Calculated properties

Task: estimate the optB88-vdW//rev-vdW-DF2 result for the reaction WH2Cp2(g) → W(s) + 5/3 CHCCHCHCCH(g) + 8/3 H2(g) (remark: this method missed its lab check, putting depositions too far uphill).
Answer: reaction energy without zero-point or thermal corrections 6.58 eV, Gibbs reaction energy at 200 °C, all gases at 1 bar each 3.32 eV, Gibbs reaction energy at 300 °C, all gases at 1 bar each 2.75 eV and Gibbs reaction energy at 400 °C, all gases at 1 bar each 2.17 eV

Task: estimate the optB88-vdW//rev-vdW-DF2 result for the reaction TiCpCl3(g) + 7/2 SiH3N(CH3)2(g) → TiSi2(s) + CpH(g) + 7/2 CH3NCH2(g) + 3/2 SiCl2(g) + 13/2 H2(g) (remark: this method missed its lab check, putting depositions too far uphill).
Answer: reaction energy without zero-point or thermal corrections 8.16 eV, Gibbs reaction energy at 200 °C, all gases at 1 bar each 2.39 eV, Gibbs reaction energy at 300 °C, all gases at 1 bar each 1.37 eV and Gibbs reaction energy at 400 °C, all gases at 1 bar each 0.34 eV